DFT results

Lu on the Hf sublattice at the 180° domain boundary on (010) in polar orthorhombic Hf<sub>0.5</sub>Zr<sub>0.5</sub>O<sub>2</sub> (Pca2_1, No. 29), with the tetragonal pattern reversed and the polar layers in register, which is locally Pbca, cations ordered in planes that alternate along c, charge -1, defect at (0, 0, 0) of the non-polar parent's cell, one defect per 53 Å² of wall by r2SCAN+rVV10 → shortest bond length of Lu at its most favorable position at the domain wall 2.14 angstrom, Q<sub>B</sub>(Lu), lowest-energy site at the wall 2.22 e, shortest lutetium bond in the energetically preferred domain 2.13 angstrom, AIM charge of Lu (Bader partitioning) in the domain of lowest energy 2.22 e